Relaxed structures from a DFT study of Ga on As's site near the interface of Al2O3 on cation-terminated In0.5Ga0.5As(001)

They can include metastable forms and reference structures, such as a clean host or a free molecule. Learned potentials proposed many of the starting structures, and made any amorphous part.

A periodic cell (Al58As47Ga29H2In28O98), relaxed in r2SCAN:
262
Lattice="11.849 0 0 0 11.7451 0 0.4268 0.5867 31.418" pbc="T T T"
In 0.451 0.116 0.047
In 6.581 5.663 -0.003
Ga 9.113 3.172 0.072
O 7.885 10.614 0.139
Ga 2.68 3.318 0.237
In 11.419 6.65 0.278
In 6.135 0.075 0.464
Ga 2.887 9.174 0.845
Ga 8.975 9.296 0.879
As 4.387 4.779 1.492
As 7.665 1.868 1.605
As 10.264 4.744 1.657
As 1.678 1.675 1.819
As 1.535 7.483 1.847
As 7.508 7.495 1.77
As 10.531 10.829 1.93
As 4.402 10.626 1.98
In 5.96 3.322 3.03
In 0.074 3.258 3.104
Ga 8.966 0.475 3.248
Ga 3.118 6.086 3.186
Ga 8.894 6.114 3.246
In 0.067 9.135 3.331
In 6.023 9.051 3.349
Ga 2.996 0.323 3.364
Ga 7.829 10.492 4.52
As 4.484 1.804 4.647
As 1.717 4.636 4.635
As 10.364 1.885 4.697
As 7.542 4.647 4.692
As 4.348 7.592 4.703
As 10.268 7.621 4.716
As 1.697 10.548 4.806
In 0.106 6.139 6.117
In 11.89 0.314 6.16
Ga 3.066 3.215 6.179
Ga 8.978 3.257 6.155
In 6.001 6.168 6.157
Ga 3.041 9.049 6.204
In 5.957 0.361 6.253
Ga 8.903 9.152 6.262
As 1.708 1.732 7.628
As 7.691 1.714 7.64
As 4.434 4.669 7.637
As 10.362 4.683 7.633
As 1.685 7.581 7.655
As 7.623 7.58 7.675
As 4.449 10.502 7.65
As 10.388 10.539 7.686
Ga 9.035 0.235 9.145
Ga 3.067 0.273 9.106
In 6.029 3.195 9.103
In 11.955 3.199 9.107
Ga 3.066 6.12 9.102
Ga 9.004 6.129 9.11
In 6.041 9.047 9.15
In 11.959 9.058 9.138
As 4.435 1.732 10.573
As 10.378 1.723 10.602
As 1.685 4.695 10.573
As 7.649 4.663 10.572
As 4.433 7.557 10.589
As 10.361 7.575 10.599
As 1.706 10.541 10.574
As 7.637 10.532 10.596
In 6.071 0.298 12.049
Ga 3.051 3.226 12.005
Ga 9.016 3.217 12.04
Ga 3.038 9.031 11.996
Ga 8.983 9.032 12.046
In 11.964 0.245 12.09
In 6.065 6.124 12.082
In 11.96 6.135 12.107
As 4.421 10.5 13.377
As 1.68 1.817 13.493
As 7.65 1.808 13.511
As 4.431 4.647 13.5
As 10.335 10.477 13.51
As 10.379 4.636 13.568
As 1.686 7.644 13.567
As 7.67 7.575 13.584
Ga 3.095 12.015 14.756
Ga 9.012 0.286 14.901
Ga 3.072 6.12 14.943
In 6.011 9.13 14.909
In 5.986 3.192 15.026
In 11.952 3.209 15.123
Ga 9.036 6.065 15.079
In 11.824 8.989 15.084
As 1.625 10.708 16.212
As 4.511 1.47 16.341
As 7.477 10.767 16.311
As 4.513 7.563 16.391
As 10.385 1.575 16.508
As 7.661 4.545 16.538
As 1.786 4.714 16.494
As 10.393 7.438 16.695
Ga 2.917 9.062 17.412
Ga 8.776 9.121 17.504
Ga 3.084 2.914 17.63
In 6.436 6.449 17.801
In 0.445 0.482 18.031
Ga 8.895 2.823 18.009
O 1.538 8.015 18.147
In 6.098 0.401 18.287
In 0.515 6.196 18.312
O 7.395 8.172 18.393
O 1.633 2.131 18.583
O 7.865 1.504 18.926
O 4.353 3.343 18.94
H 9.666 3.709 19.021
O 2.829 10.035 19.087
O 8.764 10.182 19.121
O 3.38 6.032 19.507
O 4.348 0.714 19.598
Al 1.369 8.998 19.584
O 5.745 10.264 19.667
O 0.748 4.633 19.765
Al 4.593 4.851 19.784
O 6.085 5.843 19.791
Al 7.241 9.312 19.759
O 11.517 9.347 19.825
O 11.686 11.773 19.962
Al 1.173 2.964 20.07
Al 10.213 10.657 20.127
Al 4.059 10.8 20.144
O 11.817 6.97 20.467
Al 4.398 2.258 20.575
Al 8.037 1.487 20.748
O 11.487 2.514 20.814
O 6.298 2.217 20.895
O 2.287 8.331 20.943
Al 3.121 6.824 20.994
O 9.6 0.504 21.113
O 2.623 2.939 21.084
O 7.22 8.225 21.193
Al 0.485 5.523 21.25
Al 11.031 8.351 21.331
O 4.776 4.036 21.371
Al 6.224 6.728 21.359
O 9.617 9.554 21.408
O 8.591 3.11 21.498
Al 11.449 0.861 21.638
O 3.221 10.627 21.796
Al 10.32 3.296 21.939
Al 6.734 3.702 21.908
O 7.368 11.935 21.915
O 2.15 5.671 21.991
O 4.575 6.939 21.981
O 4.33 1.208 22.169
O 10.984 4.919 22.231
O 1.277 0.932 22.384
Al 3.096 4.087 22.433
O 6.95 5.452 22.357
O 9.922 7.401 22.462
Al 8.522 8.565 22.492
O 0.363 9.062 22.516
Al 2.181 9.257 22.464
Al 6.01 1.097 22.608
Al 9.004 11.503 22.805
Al 2.9 12.112 22.817
O 10.886 11.451 23.029
O 11.037 2.32 23.24
O 6.543 2.707 23.357
Al 10.299 6.039 23.486
O 1.631 3.753 23.603
O 2.906 8.106 23.627
O 4.185 4.754 23.696
O 8.574 9.975 23.665
Al 1.072 2.064 23.791
Al 3.832 6.564 23.804
O 7.631 7.698 23.825
Al 11.829 10.232 23.814
O 8.856 1.18 23.946
Al 7.28 6.004 24.047
O 1.816 10.341 24.062
O 8.966 5.187 24.232
O 6.191 0.467 24.371
O 2.822 1.292 24.355
O 11.776 6.365 24.435
Al 7.349 1.785 24.604
Al 1.208 5.114 24.725
O 5.316 6.82 24.719
Al 10.337 1.681 24.893
Al 8.194 8.947 25.091
Al 2.424 8.987 25.09
O 12.114 1.451 25.229
Al 5.062 4.632 25.238
O 6.819 4.785 25.245
O 2.655 5.949 25.247
O 11.04 9.559 25.233
O 6.372 9.548 25.381
O 9.493 7.57 25.548
Al 8.56 4.146 25.698
Al 11.423 7.773 25.7
O 10.261 3.363 25.769
Al 6.093 11.226 25.846
Al 3.712 1.455 25.883
Al 5.415 8.164 25.887
O 4.653 3.013 25.962
O 7.85 2.526 26.071
O 1.264 8.315 26.203
O 3.747 8.759 26.209
O 9.766 0.499 26.265
O 1.059 4.306 26.304
O 4.585 11.792 26.533
O 8.603 9.705 26.69
Al 10.3 10.508 26.695
Al 0.756 1.051 26.841
O 4.554 5.352 26.895
Al 2.64 5.106 27.021
O 2.413 1.488 27.121
Al 11.438 3.674 27.083
O 11.158 6.573 27.052
Al 9.393 6.659 27.054
O 6.588 7.474 27.073
O 12.11 11.177 27.06
O 8.749 5.043 27.242
O 6.96 12.052 27.196
Al 8.475 1.269 27.359
Al 2.612 8.096 27.588
Al 4.881 3.654 27.734
O 11.566 2.077 27.862
O 1.93 6.453 27.98
Al 7.631 8.844 28.028
Al 5.618 6.328 28.118
O 3.128 3.808 28.207
O 10.822 9.459 28.211
O 4.177 7.553 28.394
O 6.046 9.715 28.425
Al 5.43 12.086 28.355
O 4.933 2.08 28.463
O 8.85 2.662 28.53
O 6.295 4.605 28.461
Al 12.12 6.215 28.455
O 8.87 7.471 28.462
Al 12.212 10.423 28.622
Al 8.044 4.217 28.703
O 11.767 4.501 28.682
O 1.96 9.522 28.674
Al 3.101 1.947 28.756
O 9.238 12.046 28.811
O 3.722 11.894 29.142
Al 10.542 1.441 29.213
Al 5.192 8.563 29.421
Al 9.987 8.487 29.462
O 8.425 9.504 29.52
O 6.194 7.117 29.731
O 11.435 7.197 29.682
Al 3.022 10.468 29.75
O 11.736 11.786 29.712
Al 8.086 11.165 29.799
O 6.526 12.022 29.835
O 1.734 2.126 29.91
Al 0.657 3.537 30.012
O 8.366 4.775 30.393
O 10.906 2.692 30.562
O 4.167 9.369 30.576
H 4.142 3.24 30.692
O 1.508 4.648 31.061
O 10.449 8.839 31.183
O 2.108 10.767 31.221

A periodic cell (Al58As47Ga29H2In28O98, charge +1, net moment 1 μB), relaxed in r2SCAN:
262
Lattice="11.849 0 0 0 11.7451 0 0.4268 0.5867 31.418" pbc="T T T"
In 0.472 0.124 0.031
Ga 9.125 3.169 0.061
O 7.9 10.621 0.128
Ga 2.677 3.298 0.206
In 11.439 6.651 0.266
In 6.157 0.075 0.461
Ga 2.935 9.18 0.859
Ga 8.984 9.305 0.861
As 4.389 4.752 1.493
As 7.68 1.869 1.615
As 10.278 4.743 1.644
As 1.697 1.662 1.818
As 1.556 7.489 1.838
As 7.523 7.501 1.765
As 10.537 10.832 1.931
As 4.466 10.619 2.029
In 5.968 3.313 3.035
In 0.094 3.266 3.079
Ga 9.027 0.523 3.249
Ga 3.121 6.078 3.167
Ga 8.895 6.093 3.225
In 0.091 9.142 3.315
Ga 3.011 0.317 3.372
In 6.024 8.962 3.398
Ga 7.858 10.537 4.516
As 1.72 4.641 4.622
As 4.468 1.823 4.65
As 10.396 1.917 4.705
As 7.545 4.646 4.689
As 4.325 7.562 4.736
As 10.297 7.592 4.677
As 1.703 10.547 4.806
In 0.116 6.121 6.129
In 11.898 0.316 6.153
In 5.922 0.375 6.249
Ga 3.046 3.218 6.184
Ga 8.976 3.263 6.158
In 5.983 6.125 6.168
Ga 8.953 8.998 6.248
Ga 3.031 9.053 6.219
As 1.693 1.735 7.632
As 7.677 1.713 7.623
As 10.355 4.685 7.634
As 10.334 10.537 7.623
As 4.409 4.656 7.65
As 1.67 7.584 7.656
As 7.586 7.562 7.676
As 4.439 10.505 7.651
Ga 9.004 0.228 9.134
Ga 3.052 0.276 9.11
In 6.012 3.185 9.11
In 11.943 3.198 9.119
Ga 3.05 6.122 9.114
Ga 9 6.122 9.119
In 11.921 9.054 9.12
In 6.025 9.057 9.16
As 4.421 1.725 10.577
As 10.359 1.711 10.587
As 1.67 4.697 10.576
As 7.632 4.661 10.565
As 4.42 7.558 10.587
As 10.342 7.579 10.596
As 1.673 10.545 10.553
As 7.624 10.533 10.597
Ga 3.039 3.227 12.01
Ga 9.002 3.212 12.035
Ga 3.012 9.031 11.987
In 11.948 0.246 12.093
In 6.058 0.297 12.059
In 6.051 6.124 12.088
In 11.948 6.138 12.114
Ga 8.969 9.034 12.053
As 4.399 10.498 13.366
As 1.664 1.82 13.489
As 7.638 1.809 13.509
As 4.419 4.646 13.499
As 10.324 10.476 13.509
As 10.364 4.634 13.56
As 1.672 7.648 13.565
As 7.657 7.578 13.581
Ga 3.082 12.017 14.755
Ga 9.003 0.288 14.902
Ga 3.062 6.122 14.945
In 5.994 9.133 14.909
In 5.976 3.193 15.033
In 11.94 3.214 15.127
Ga 9.025 6.065 15.08
In 11.814 8.992 15.092
As 1.618 10.709 16.211
As 4.503 1.465 16.338
As 7.466 10.769 16.306
As 4.505 7.562 16.389
As 10.378 1.573 16.504
As 7.654 4.546 16.536
As 1.778 4.716 16.493
As 10.385 7.435 16.693
Ga 2.912 9.063 17.413
Ga 8.768 9.123 17.502
Ga 3.081 2.914 17.631
In 6.431 6.452 17.803
In 0.443 0.484 18.033
Ga 8.891 2.819 18.01
O 1.53 8.019 18.144
In 6.094 0.399 18.296
In 0.515 6.198 18.32
O 7.387 8.177 18.389
O 1.629 2.134 18.579
O 7.863 1.5 18.924
O 4.351 3.344 18.934
H 9.664 3.712 19.014
O 2.828 10.035 19.084
O 8.762 10.183 19.116
O 3.379 6.035 19.503
O 4.343 0.715 19.594
Al 1.366 9 19.586
O 5.745 10.27 19.665
O 0.749 4.634 19.764
Al 4.591 4.851 19.782
O 6.083 5.843 19.789
Al 7.239 9.313 19.76
O 11.514 9.348 19.824
O 11.684 11.773 19.96
Al 1.172 2.964 20.07
Al 10.21 10.658 20.127
Al 4.056 10.801 20.144
O 11.817 6.971 20.465
Al 4.398 2.258 20.575
Al 8.037 1.486 20.749
O 11.486 2.514 20.812
O 6.298 2.215 20.892
O 2.287 8.332 20.942
Al 3.122 6.826 20.992
O 9.6 0.503 21.112
O 2.624 2.94 21.083
O 7.219 8.225 21.192
Al 0.488 5.524 21.25
Al 11.029 8.353 21.331
O 4.777 4.036 21.368
Al 6.224 6.728 21.358
O 9.613 9.554 21.407
O 8.591 3.11 21.494
Al 11.449 0.862 21.638
O 3.219 10.627 21.795
Al 10.32 3.298 21.937
Al 6.735 3.702 21.904
O 7.369 11.935 21.916
O 2.152 5.672 21.99
O 4.576 6.941 21.98
O 4.33 1.207 22.167
O 10.987 4.92 22.23
O 1.277 0.933 22.383
Al 3.097 4.088 22.432
O 6.953 5.451 22.354
O 9.922 7.402 22.463
Al 8.521 8.565 22.492
O 0.362 9.064 22.515
Al 2.181 9.257 22.465
Al 6.01 1.098 22.608
Al 9.003 11.504 22.806
Al 2.9 12.112 22.816
O 10.885 11.453 23.031
O 11.038 2.322 23.238
O 6.544 2.708 23.355
Al 10.306 6.04 23.484
O 1.632 3.755 23.603
O 2.906 8.107 23.63
O 4.186 4.757 23.693
O 8.576 9.975 23.667
Al 1.074 2.067 23.788
Al 3.833 6.566 23.798
O 7.628 7.697 23.826
Al 11.831 10.233 23.813
O 8.855 1.181 23.948
Al 7.294 5.999 24.041
O 1.817 10.341 24.063
O 8.975 5.185 24.232
O 6.191 0.471 24.375
O 2.825 1.293 24.354
O 11.78 6.369 24.436
Al 7.35 1.791 24.603
Al 1.212 5.115 24.724
O 5.309 6.813 24.728
Al 10.339 1.681 24.888
Al 8.196 8.947 25.092
Al 2.426 8.988 25.093
O 12.117 1.457 25.229
Al 5.064 4.653 25.238
O 6.825 4.79 25.246
O 11.045 9.561 25.234
O 2.659 5.948 25.252
O 6.375 9.55 25.387
O 9.494 7.572 25.549
Al 8.562 4.147 25.698
Al 11.427 7.776 25.698
O 10.261 3.36 25.773
Al 6.097 11.229 25.848
Al 3.719 1.463 25.877
Al 5.417 8.163 25.885
O 4.654 3.027 25.963
O 7.849 2.527 26.075
O 1.268 8.32 26.213
O 3.751 8.76 26.215
O 9.773 0.502 26.266
O 1.06 4.309 26.307
O 4.593 11.803 26.54
O 8.608 9.705 26.693
Al 10.304 10.51 26.692
Al 0.763 1.054 26.836
O 4.557 5.36 26.905
Al 2.643 5.109 27.019
O 11.159 6.576 27.05
O 2.419 1.491 27.12
Al 11.44 3.674 27.08
Al 9.395 6.658 27.051
O 6.587 7.48 27.081
O 12.116 11.181 27.062
O 8.753 5.042 27.245
O 6.966 12.051 27.205
Al 8.48 1.271 27.354
Al 2.618 8.099 27.594
Al 4.884 3.661 27.732
O 11.579 2.08 27.87
O 1.938 6.455 27.985
Al 7.64 8.842 28.028
Al 5.618 6.333 28.122
O 3.129 3.811 28.212
O 10.829 9.461 28.213
Al 12.125 6.218 28.447
O 4.18 7.562 28.41
O 6.064 9.722 28.441
Al 5.433 12.095 28.352
O 4.939 2.088 28.468
O 8.856 2.661 28.539
O 6.298 4.61 28.471
O 8.876 7.469 28.464
Al 12.221 10.423 28.618
Al 3.108 1.95 28.749
Al 8.045 4.216 28.701
O 11.765 4.505 28.683
O 1.967 9.526 28.695
O 9.245 12.043 28.809
O 3.727 11.9 29.147
Al 10.544 1.44 29.208
Al 5.205 8.569 29.427
Al 9.995 8.485 29.458
O 8.436 9.499 29.528
O 6.199 7.118 29.741
O 11.443 7.198 29.68
O 11.747 11.783 29.719
Al 3.034 10.473 29.763
Al 8.085 11.161 29.784
O 6.529 12.029 29.84
O 1.75 2.134 29.92
Al 0.659 3.538 29.999
O 8.363 4.77 30.404
O 10.913 2.688 30.565
O 4.19 9.381 30.59
H 4.168 3.244 30.683
O 1.504 4.641 31.068
O 10.459 8.834 31.187
O 2.153 10.788 31.257
In 6.988 6.227 31.413

A periodic cell (Al58As47Ga29H2In28O98, charge +2), relaxed in r2SCAN:
262
Lattice="11.849 0 0 0 11.7451 0 0.4268 0.5867 31.418" pbc="T T T"
In 0.488 0.129 0.012
Ga 9.139 3.163 0.052
O 7.91 10.624 0.117
Ga 2.673 3.276 0.174
In 11.456 6.649 0.255
In 6.174 0.074 0.455
Ga 8.984 9.304 0.841
Ga 2.969 9.181 0.868
As 4.391 4.725 1.493
As 7.694 1.867 1.625
As 10.292 4.74 1.634
As 1.714 1.647 1.816
As 1.572 7.489 1.832
As 7.526 7.497 1.756
As 10.538 10.829 1.93
As 4.517 10.611 2.064
In 5.972 3.304 3.042
In 0.115 3.273 3.056
Ga 9.089 0.565 3.246
Ga 3.129 6.071 3.152
Ga 8.893 6.077 3.204
In 0.117 9.15 3.303
Ga 3.031 0.312 3.377
In 6.043 8.904 3.433
Ga 7.864 10.593 4.505
As 1.725 4.645 4.613
As 10.307 7.584 4.645
As 4.464 1.832 4.66
As 10.427 1.948 4.714
As 7.548 4.644 4.685
As 4.314 7.546 4.752
As 1.715 10.547 4.805
In 11.911 0.318 6.141
In 0.123 6.111 6.136
In 5.919 0.371 6.245
Ga 3.035 3.219 6.189
Ga 8.972 3.268 6.16
In 5.97 6.095 6.17
Ga 3.03 9.056 6.227
Ga 9.012 8.871 6.285
As 1.683 1.738 7.635
As 7.666 1.72 7.617
As 10.349 4.69 7.633
As 10.287 10.544 7.569
As 4.389 4.652 7.659
As 7.554 7.548 7.684
As 1.659 7.59 7.652
As 4.435 10.51 7.651
Ga 8.976 0.23 9.13
Ga 3.043 0.281 9.111
In 5.997 3.184 9.116
In 11.935 3.199 9.128
Ga 3.037 6.125 9.122
Ga 9 6.112 9.132
In 11.899 9.051 9.109
In 6.009 9.069 9.174
As 1.647 10.554 10.537
As 4.408 1.725 10.579
As 10.344 1.708 10.576
As 1.657 4.702 10.578
As 7.615 4.663 10.565
As 4.405 7.561 10.587
As 10.326 7.588 10.592
As 7.614 10.538 10.599
Ga 3.029 3.23 12.015
Ga 8.992 3.211 12.035
Ga 2.99 9.032 11.984
In 6.047 0.302 12.068
In 11.934 0.253 12.099
In 6.039 6.13 12.097
In 11.94 6.143 12.121
Ga 8.956 9.04 12.063
As 4.38 10.504 13.358
As 1.65 1.828 13.487
As 7.626 1.816 13.51
As 4.407 4.65 13.499
As 10.313 10.482 13.509
As 10.348 4.638 13.553
As 7.644 7.586 13.581
As 1.658 7.657 13.565
Ga 3.069 0.279 14.756
Ga 8.994 0.295 14.905
Ga 3.052 6.129 14.948
In 5.978 9.143 14.91
In 5.966 3.2 15.04
In 11.929 3.224 15.132
Ga 9.014 6.071 15.085
In 11.802 9 15.103
As 1.61 10.715 16.211
As 4.496 1.466 16.335
As 7.455 10.776 16.303
As 4.496 7.567 16.387
As 10.371 1.577 16.502
As 7.646 4.553 16.537
As 1.77 4.722 16.493
As 10.377 7.439 16.694
Ga 2.906 9.069 17.415
Ga 8.759 9.128 17.502
Ga 3.076 2.915 17.632
In 6.423 6.458 17.807
In 0.439 0.487 18.038
Ga 8.886 2.821 18.014
O 1.522 8.027 18.141
In 6.09 0.402 18.307
In 0.52 6.202 18.332
O 7.375 8.186 18.385
O 1.622 2.139 18.576
O 7.864 1.499 18.923
O 4.349 3.348 18.929
H 9.66 3.722 19.009
O 2.823 10.04 19.082
O 8.758 10.186 19.113
O 3.375 6.038 19.5
O 4.337 0.719 19.589
Al 1.362 9.003 19.589
O 5.743 10.278 19.664
O 0.749 4.635 19.766
Al 4.586 4.853 19.781
O 6.078 5.847 19.787
Al 7.235 9.317 19.763
O 11.508 9.348 19.822
O 11.682 11.774 19.959
Al 1.17 2.965 20.072
Al 10.206 10.659 20.127
Al 4.051 10.805 20.145
O 11.819 6.972 20.463
Al 4.397 2.26 20.575
Al 8.037 1.485 20.751
O 11.483 2.514 20.809
O 6.298 2.214 20.888
O 2.287 8.335 20.941
Al 3.122 6.829 20.992
O 9.599 0.502 21.113
O 2.623 2.941 21.081
O 7.216 8.226 21.191
Al 0.489 5.526 21.253
Al 11.026 8.354 21.33
O 4.776 4.037 21.365
Al 6.223 6.728 21.359
O 9.609 9.556 21.406
O 8.591 3.11 21.492
Al 11.446 0.864 21.641
O 3.217 10.628 21.794
Al 10.319 3.3 21.936
Al 6.735 3.701 21.9
O 7.367 11.934 21.917
O 2.154 5.674 21.991
O 4.576 6.942 21.98
O 4.33 1.206 22.163
O 10.989 4.92 22.23
O 6.955 5.45 22.35
O 1.276 0.933 22.382
Al 3.098 4.088 22.432
O 9.921 7.403 22.463
Al 8.519 8.565 22.492
O 0.361 9.066 22.512
Al 2.181 9.258 22.467
Al 6.009 1.097 22.608
Al 9.001 11.502 22.808
Al 2.9 12.113 22.813
O 10.883 11.455 23.036
O 11.038 2.321 23.235
O 6.543 2.708 23.352
Al 10.31 6.042 23.483
O 1.633 3.756 23.602
O 2.906 8.106 23.633
O 4.187 4.758 23.691
O 8.575 9.973 23.669
Al 1.075 2.068 23.786
Al 3.833 6.566 23.795
O 7.627 7.695 23.827
Al 11.831 10.233 23.812
O 8.853 1.181 23.949
Al 7.305 5.993 24.035
O 1.816 10.339 24.066
O 8.982 5.182 24.23
O 6.188 0.474 24.378
O 2.828 1.294 24.352
O 11.785 6.371 24.435
Al 7.348 1.794 24.603
Al 1.214 5.115 24.724
O 5.305 6.806 24.734
Al 10.342 1.677 24.882
Al 8.199 8.944 25.092
Al 2.428 8.988 25.097
O 12.12 1.46 25.228
Al 5.067 4.664 25.235
O 6.83 4.79 25.244
O 11.048 9.56 25.236
O 2.662 5.945 25.256
O 6.378 9.548 25.392
O 9.495 7.569 25.548
Al 8.565 4.144 25.695
Al 11.431 7.776 25.697
O 10.26 3.353 25.773
Al 6.099 11.228 25.847
Al 3.725 1.466 25.872
Al 5.419 8.16 25.884
O 4.655 3.033 25.963
O 7.848 2.525 26.079
O 1.271 8.322 26.221
O 3.754 8.759 26.221
O 9.778 0.5 26.265
O 1.062 4.31 26.309
O 4.598 11.807 26.545
O 8.614 9.701 26.697
Al 10.308 10.507 26.691
Al 0.769 1.054 26.832
O 4.561 5.361 26.912
Al 2.647 5.109 27.017
O 11.162 6.575 27.047
Al 9.398 6.654 27.047
O 2.424 1.492 27.117
Al 11.442 3.671 27.075
O 6.587 7.481 27.088
O 12.121 11.182 27.064
O 8.759 5.036 27.246
O 6.97 12.045 27.209
Al 8.484 1.265 27.347
Al 2.623 8.098 27.597
Al 4.889 3.662 27.729
O 11.591 2.081 27.877
O 1.945 6.453 27.99
Al 7.648 8.836 28.028
Al 5.62 6.332 28.123
O 3.131 3.81 28.216
O 10.836 9.459 28.216
Al 5.435 12.099 28.346
Al 12.13 6.216 28.438
O 4.185 7.566 28.42
O 4.945 2.091 28.469
O 8.873 2.652 28.544
O 6.304 4.608 28.476
O 8.883 7.461 28.464
O 6.081 9.725 28.457
Al 12.227 10.421 28.616
Al 3.115 1.949 28.74
Al 8.051 4.207 28.695
O 11.762 4.506 28.681
O 1.972 9.527 28.711
O 9.248 12.033 28.803
Al 10.535 1.442 29.199
O 3.731 11.902 29.15
Al 5.215 8.569 29.432
Al 10.003 8.479 29.454
O 8.445 9.489 29.537
O 6.203 7.113 29.748
O 11.451 7.194 29.678
O 11.751 11.779 29.724
Al 3.045 10.475 29.771
Al 8.081 11.152 29.768
O 6.531 12.034 29.842
O 1.765 2.138 29.927
Al 0.659 3.534 29.985
O 8.364 4.755 30.408
O 10.92 2.682 30.566
O 4.208 9.386 30.601
H 4.193 3.246 30.675
O 1.5 4.63 31.072
O 10.468 8.826 31.191
O 2.188 10.802 31.282
In 6.979 6.2 31.404
